[PBE] SiHfCN (space group P4/mmm): average DOS within approximately ±0.2 eV of the Fermi level = 0.280 states/eV per atom, mean magnitude of the group velocity on the Fermi surface = 8.149 10⁵ m/s, modulus of rigidity (Hill average) = 111.1 GPa, Young's modulus (Voigt–Reuss–Hill average) = 280.1 GPa, C11 = 352.6 GPa, C12 = 72.26 GPa
[vdW-DF-cx] ScGaN2 (space group R-3m): average volume per atom = 10.5 Å^3/atom